- tetragonal OsPt3Si4Y2 [P-4m2], (001) in-plane biaxial strain of +1.2%: DFT-HSE06 cell volume per atom 17.0 Å^3/atom
- Fe3Pd2Ni [Imma], +0.8% biaxial strain in the (001) plane: DFT-r2SCAN cell volume per atom 13.0 Å^3/atom
- orthorhombic Al6CuIr2Ni [Amm2]: DFT-r2SCAN cell volume per atom 13.5 Å^3/atom
- Ag4CdHgBr8 [Amm2]: GFN1-xTB (tight binding) cell volume per atom 33.6 Å^3/atom